Simulation summary

RPBE//rev-vdW-DF2 run on N(CH3)2 adlayer on Al-terminated D0₂₃ ZrAl3(110), 1.47 nm² cell (remark: not checked against measurements; the surface itself rearranges; may be far too high, as forms that rebuild the surface were set aside) finished: average formation energy per adsorbate at a coverage of 6.8 nm⁻², relative to gas-phase CH4, NH3 and H2 = 3.17 eV
RPBE//rev-vdW-DF2 run on N/Ir(100) adlayer system with atomic N, 1.19 nm² cell (remark: lies above a mixture of thinner and denser layers in rev-vdW-DF2) finished: average formation energy per adsorbed species at 3.4 per square nanometre, relative to N2 in the gas phase = 0.25 eV
rev-vdW-DF2 run on N/Rh(100) adlayer system with atomic N, 1.16 nm² cell (remark: the surface itself rearranges; at best metastable in rev-vdW-DF2; may be far too high, as forms that rebuild the surface were set aside) finished: average formation energy per adsorbed species at 15.5 per square nanometre, relative to N2 in the gas phase = 0.50 eV
r2SCAN+rVV10//rev-vdW-DF2 run on OH adsorbates on θ-CuAl2(101) with Al/Cu termination, 1.41 nm² cell (remark: not checked against measurements) finished: mean formation energy per adsorbate at 0.7 per nm², against H2O(g) and H2(g) = -1.37 eV
r2SCAN+rVV10//rev-vdW-DF2 run on CoSi2(110) (Co/Si termination) with an N,N'-dimethylacetamidinate adlayer, 1.62 nm² cell, Me-amd: N,N'-dimethylacetamidinate (remark: not checked against measurements) finished: average formation energy per adsorbate at a coverage of 0.6 nm⁻², relative to gas-phase CH4, NH3 and H2 = 3.10 eV, average formation energy per adsorbate at a coverage of 1.2 nm⁻², relative to gas-phase CH4, NH3 and H2 = 3.15 eV, average formation energy per adsorbate at a coverage of 1.9 nm⁻², relative to gas-phase CH4, NH3 and H2 = 3.22 eV, average formation energy per adsorbate at a coverage of 2.5 nm⁻², relative to gas-phase CH4, NH3 and H2 = 3.26 eV, average formation energy per adsorbate at a coverage of 3.1 nm⁻², relative to gas-phase CH4, NH3 and H2 = 3.41 eV, average formation energy per adsorbate at a coverage of 3.7 nm⁻², relative to gas-phase CH4, NH3 and H2 = 3.74 eV
optB88-vdW//rev-vdW-DF2 run on an adlayer of NH2 on Si/Ti-terminated Ti5Si3(0001), 1.44 nm² cell (remark: not checked against measurements) finished: mean formation energy per adsorbate at 11.1 per nm², against NH3(g) and H2(g) = -0.52 eV
r2SCAN+rVV10//rev-vdW-DF2 run on adsorbed layer of O atoms on Al/Ru-terminated RuAl(110), 1.01 nm² cell (remark: not checked against measurements; the slab's lower magnetic state isn't used) finished: average formation energy per adsorbed species at 1.0 per square nanometre, relative to O2 in the gas phase = -3.35 eV, average formation energy per adsorbed species at 3.9 per square nanometre, relative to O2 in the gas phase = -3.29 eV, average formation energy per adsorbed species at 5.9 per square nanometre, relative to O2 in the gas phase = -3.32 eV, average formation energy per adsorbed species at 7.9 per square nanometre, relative to O2 in the gas phase = -3.27 eV